When In8Ga4Sb5P7 (C2) is calculated with HSE06, the calculated band gap is 0.61 eV.

We ran rev-vdW-DF2 on BiLuO4 (P2/c) and found that its calculated band gap is 0.68 eV.

When the (1 1 0) face of AgCrTi2 (P4/mmm) (8.5 Å film) is calculated with r²SCAN+rVV10, the calculated band gap is 0.00 eV.

When the (101) surface of NiAlNO (P4/nmm) (6.3 Å film) is calculated with HSE06 (remark: doubtful), the calculated band gap is 0.51 eV.